Simulation summary

With LDA (VWN), we obtain for Zr4ZnCdO [P-1] a density of states within about 0.4 eV of the Fermi level of 0.832 states/eV per atom.
Calculations on Zr$_3$Hf$_2$TiPd$_6$ [#65] with DFT-PBEsol yield a density of states within about 0.4 eV of the Fermi level of 0.982 states/eV per atom, a highest zone-centre vibration of the computed cell of 243.2 cm⁻¹ and an energy of mixing from ZrTiPd2 and ZrHfPd2 in the P4/mmm structure of 3.454 meV/atom.